Calculated properties

According to r2SCAN+rVV10, a (201) slab of monoclinic arsenic(III) selenide (P2<sub>1</sub>/m, #11) (a half-occupied layer of As<sub>16</sub>Se<sub>18</sub> termination above 3 Se, from the bulk band edges) has an electron affinity (EA) of 4.4 eV.
At the r2SCAN+U level, the (100) surface of Sr2FeNbO6 (Fm-3m) (ending in FeNbO4 over Sr2O2 and, on the other side, ending in Sr2O2 over FeNbO4) shows an average surface energy of the two slab faces of 1.23 J/m2, an occupied surface-state energy relative to the VBM of 0.64 eV and an average of the principal surface stresses (mean of both faces, tension positive) of 2.0 N/m.
At the HSE level, triclinic AgCo<sub>2</sub>F<sub>12</sub> (P-1, #2) shows a calculated band gap of the monolayer of 1.88 eV.
At the HSE level, v<sub>Si</sub>-Zr<sub>Si</sub> in alpha-quartz silicon(IV) oxide (P3<sub>2</sub>21, #154) (remark: Zr_Si–v_Si(-2) can rearrange into a lower defect; Zr_Si–v_Si(-2) may not be converged; Zr_Si–v_Si can rearrange into a lower defect) shows a trap level E<sub>t</sub> − E<sub>v</sub> (-2/-1) of 5.92 eV and a trap depth E<sub>c</sub> − E<sub>t</sub> (-2/-1) of 1.86 eV.